DFT results

[WC] WRu2 in Fd-3m: density of states N(E) averaged over approximately EF ± 0.2 eV = 1.313 states/eV per atom
[SCAN] tetragonal PtZnO2 in P4/nmm (remark: doubtful): conduction-band effective mass = 0.26 mₑ
[revTPSS] trigonal Mg4SnSiO8 in P3m1: ΔEf = -2.5 eV per atom
[PBE] orthorhombic SiGeC14 in Imm2, -1.5% biaxial strain in the (001) plane: distance from C to its farthest first-shell neighbor = 1.785 Å, perpendicular strain ε⊥ along the (001) normal = 0.535 %
[PBE+D3(BJ)] tetragonal ZnZrO2Br2 in P4mm: lowest Γ-point phonon frequency excluding acoustic modes (imaginary reported as negative) = -77.16 cm-1
[optB88-vdW] trigonal In2GaN3 in P3m1 (remark: doubtful: it includes the strain energy of another functional's geometry): ΔEf = -0.1 eV per atom
[HSE06@PBE] tetragonal Be3ZnO4 in I-42m: calculated min. direct gap = 6.166 eV
[r2SCAN] hexagonal Ta4Ti2C3N3 in P-62m: density of states N(E) averaged over approximately EF ± 0.4 eV = 0.668 states/eV per atom
[PBE+D3(BJ)] trigonal WMoS4 in P-3m1, -3% biaxial strain in the (0001) plane: cell volume per atom = 16 Å3/atom
[PBE] monoclinic Ti3PtSi4 in Pm: minimum first-shell distance around Si = 2.439 Å, distance from Si to its farthest first-shell neighbor = 2.847 Å
[PBE] tetragonal FeAg in P4/mmm, on the lattice of FePt: magnetic moment = 1.4 μB per atom
[TPSS] trigonal TiWC in P3m1, +2% biaxial strain in the (10-10) plane, other dimensions held: density of states N(E) averaged over approximately EF ± 0.2 eV = 0.296 states/eV per atom, average Fermi velocity = 2.178 10⁵ m/s
[PET-OMAD-S+D3(BJ) (machine-learned potential)] CuPt-ordered Ga2PAs (remark: without LO-TO splitting): ω_max(Γ) = 359 cm-1
[r2SCAN] trigonal TaSi5C6 in P3m1, -2.4% biaxial strain in the (11-20) plane: perpendicular strain ε⊥ along the (11-20) normal = 1.079 %
[PBE] PbTi2SnS6 in P4/mmm: ΔEf = -0.8 eV per atom
[vdW-DF-cx] B2 TaRu: ΔEf = -0.2 eV per atom